Within ωB97M-V/SMD//B3LYP-D4 with no outer waters, the aqueous species Ru(C2H7NO)(H2O)4³⁺ (octahedral, doublet, ligand bound by 1 alcohol OH and 1 amine N, protonated at coordinated alcohol O; ligand, in any protonation state: ethanolamine) is found to have a Wiberg bond order from Ru to the ligand's alcohol OH of 0.41, a Wiberg bond index (WBI) for Ru–N(amine) of 0.51, a smallest Wiberg bond order among the Ru–OH2 bonds of 0.28 and a maximum Ru–OH₂ Wiberg bond index of 0.41.